Simulation summary

Crystal & Symmetry & System & Method & Remark & Result \\
\hline
L21 Co$_{2}$MnAl (110) surface & - & slab: large & RPBE & - & energy of hydrogen adsorption with the revised Perdew–Burke–Ernzerhof (RPBE) functional -0.78 eV; energy of sulfur adsorption with the revised Perdew–Burke–Ernzerhof (RPBE) functional -2.408 eV; RPBE adsorption energy difference E$_{ads}$(H) − E$_{ads}$(S) 1.63 eV \\
trigonal Pt$_{2}$Al$_{3}$ (0001) surface & P-3m1 & slab: large & RPBE & - & energy of hydrogen adsorption with the revised Perdew–Burke–Ernzerhof (RPBE) functional 0.04 eV \\
orthorhombic Hf$_{3}$ZnO (130) surface & Cmcm & - & RPBE & - & energy of hydrogen adsorption with the revised Perdew–Burke–Ernzerhof (RPBE) functional -0.95 eV \\
rhombohedral Hg$_{2}$TeS (11-20) surface & R3m & - & RPBE & relaxed again to a volume 11% larger than its try's & energy of hydrogen adsorption with the revised Perdew–Burke–Ernzerhof (RPBE) functional 0.28 eV \\
Zr3Co8In & P3m1 & (0001) surface & RPBE & - & energy of hydrogen adsorption with the revised Perdew–Burke–Ernzerhof (RPBE) functional -0.60 eV; energy of sulfur adsorption with the revised Perdew–Burke–Ernzerhof (RPBE) functional -2.25 eV; RPBE adsorption energy difference E$_{ads}$(H) − E$_{ads}$(S) 1.65 eV \\
Pd5Te2 & C2/m & (20-1) surface & RPBE & - & energy of hydrogen adsorption with the revised Perdew–Burke–Ernzerhof (RPBE) functional -0.22 eV; ΔE_OOH* (RPBE) 4.093 eV; RPBE adsorption energy of H relative to that of OOH -4.31 eV \\
rhombohedral CaHf$_{3}$N$_{4}$ (01-18) surface & R-3m & slab: large & RPBE & - & energy of hydrogen adsorption with the revised Perdew–Burke–Ernzerhof (RPBE) functional -0.36 eV \\
monoclinic Cu$_{9}$Au$_{5}$ (710) surface & C2/m & - & RPBE & - & energy of hydrogen adsorption with the revised Perdew–Burke–Ernzerhof (RPBE) functional -0.08 eV; ΔE_OOH* (RPBE) 3.575 eV; RPBE adsorption energy of H relative to that of OOH -3.66 eV \\
trigonal BaMg$_{2}$Bi$_{2}$ (10-11) surface & P-3m1 & - & RPBE & - & energy of hydrogen adsorption with the revised Perdew–Burke–Ernzerhof (RPBE) functional 1.02 eV \\
orthorhombic Hf$_{3}$GeN (130) surface & Cmcm & - & RPBE & - & energy of hydrogen adsorption with the revised Perdew–Burke–Ernzerhof (RPBE) functional -1.15 eV \\
rhombohedral SmThN$_{2}$ (10-14) surface & R-3m & - & RPBE & - & energy of hydrogen adsorption with the revised Perdew–Burke–Ernzerhof (RPBE) functional -0.10 eV \\
V6Ni16Si7 & Fm-3m & (111) surface & RPBE & - & energy of hydrogen adsorption with the revised Perdew–Burke–Ernzerhof (RPBE) functional -0.81 eV; energy of nitrogen adsorption with the revised Perdew–Burke–Ernzerhof (RPBE) functional -2.40 eV; RPBE adsorption energy difference E$_{ads}$(H) − E$_{ads}$(N) 1.59 eV \\
MAX-phase Ti$_{2}$AlN (0001) surface & - & slab: large & RPBE & - & energy of hydrogen adsorption with the revised Perdew–Burke–Ernzerhof (RPBE) functional -1.245 eV \\
orthorhombic Ru$_{2}$Rh & Cmcm & - & RPBE & - & energy of hydrogen adsorption with the revised Perdew–Burke–Ernzerhof (RPBE) functional -0.443 eV \\
orthorhombic Lu$_{3}$Cu$_{3}$Ga$_{8}$ (001) surface & Immm & - & RPBE & - & energy of hydrogen adsorption with the revised Perdew–Burke–Ernzerhof (RPBE) functional -0.163 eV; ΔE_CO* (RPBE) -1.18 eV; RPBE adsorption energy of H relative to that of CO 1.02 eV \\
CaPdIn2 & Cmcm & (010) surface & RPBE & - & energy of hydrogen adsorption with the revised Perdew–Burke–Ernzerhof (RPBE) functional 0.10 eV \\
Cu15Si4-type Li$_{15}$Ge$_{4}$ (110) surface & - & - & RPBE & - & energy of hydrogen adsorption with the revised Perdew–Burke–Ernzerhof (RPBE) functional -0.45 eV; ΔE_OH* (RPBE) -2.03 eV; RPBE adsorption energy of H relative to that of OH 1.59 eV \\
tetragonal Ta$_{4}$MoAs$_{4}$ (110) surface & I4/m & - & RPBE & - & energy of hydrogen adsorption with the revised Perdew–Burke–Ernzerhof (RPBE) functional -0.135 eV \\
orthorhombic Cu$_{2}$Au (010) surface & Cmcm & - & RPBE & - & energy of hydrogen adsorption with the revised Perdew–Burke–Ernzerhof (RPBE) functional 0.26 eV; ΔE_OH* (RPBE) 0.77 eV; RPBE adsorption energy of H relative to that of OH -0.50 eV \\
tetragonal CdAs$_{2}$ (001) surface & P4$_{1}$2$_{1}$2 & - & RPBE & - & energy of hydrogen adsorption with the revised Perdew–Burke–Ernzerhof (RPBE) functional 1.06 eV \\
λ-WFe$_{2}$ (0001) surface & - & slab: large & RPBE & - & energy of hydrogen adsorption with the revised Perdew–Burke–Ernzerhof (RPBE) functional -0.69 eV \\
NaNi5Ge3 & Cmcm & (001) surface & RPBE & - & energy of hydrogen adsorption with the revised Perdew–Burke–Ernzerhof (RPBE) functional -0.56 eV; energy of chlorine adsorption with the revised Perdew–Burke–Ernzerhof (RPBE) functional -1.28 eV; RPBE adsorption energy difference E$_{ads}$(H) − E$_{ads}$(Cl) 0.72 eV \\
chalcopyrite InGaAs$_{2}$ & - & - & RPBE & relaxed again to a volume 9% larger than its try's & energy of hydrogen adsorption with the revised Perdew–Burke–Ernzerhof (RPBE) functional 0.62 eV; ΔE_OH* (RPBE) 0.74 eV; RPBE adsorption energy of H relative to that of OH -0.12 eV \\
orthorhombic HoPdSn (101) surface & Pnma & - & RPBE & - & energy of hydrogen adsorption with the revised Perdew–Burke–Ernzerhof (RPBE) functional -0.36 eV; energy of sulfur adsorption with the revised Perdew–Burke–Ernzerhof (RPBE) functional -2.12 eV; RPBE adsorption energy difference E$_{ads}$(H) − E$_{ads}$(S) 1.76 eV \\